Computed values

Mo(110)-(2×1) with 0.5 ML of O in threefold hollow sites, surface Mo atom (bonded to 2 O and 10 Mo, and to Cl of the adsorbate; 1.1 Å below the adsorbate-free surface's top heavy atom) beside intact adsorbed TiCl4, coverage 0.89 × 10¹⁴ cm⁻² by RPBE ΔSCF on r2SCAN+rVV10 geometries (remark: its lab check passed, but had no case like this; partly dissociated, with a bond stretched by over 18%; at best metastable, as a reacted form is lower) -> molybdenum 3d5/2 electron binding energy below the Fermi level after calibration against a single experimental peak 228.23 eV, ΔBE(Mo 3d5/2) vs. the substrate peak 0.34 eV
hydroxylated α-cristobalite SiO₂(101) (single silanols, 4.9 OH/nm²), Mo atom (in C10H23MoN3; bonded to 3 N, and to O of the surface) of the adsorbed product of the step O-Mo(NtBu)2(NMe2)* + O → O-Mo(NtBu)2(NMeCH2)* + OH (earlier: Mo(NtBu)2(NMe2)2 binds at O-H and loses NMe2 as HNMe2), coverage 0.61 × 10¹⁴ cm⁻² by PBEsol ΔSCF on r2SCAN+rVV10 geometries (remark: its lab check passed, but had no case like this; its calibration, in a metal, may not carry over; the product may have lower forms; about the mean of a spin-split line; less sure for a transition metal in a compound) -> Mo 3d5/2 XPS binding energy referred to the vacuum level of the surface before adsorption and calibrated to a single measured peak 235.30 eV